Computed values

amorphous-phase La2O3, reaction La-O + NH3 → La-NH2 + H-O of one molecule with one La-O bond, at one 2.36 Å bond picked as typical, with the attacked La bonded to 6 O, and the leaving O to 4 La at angles of 100°, 120° and 133° to the bond, with the molecule beside it, before it reacts
functional: r2SCAN+rVV10
remark: a learned potential made the glass; other bonds change too
d(La–O) between the attacked and leaving atoms: 2.38 Å
distance between the attacked La and the N of the molecule: 4.07 Å
distance of the transferred hydrogen atom from the molecule's nitrogen atom: 1.02 Å
internuclear distance r from the migrating H to the leaving-group O: 2.50 Å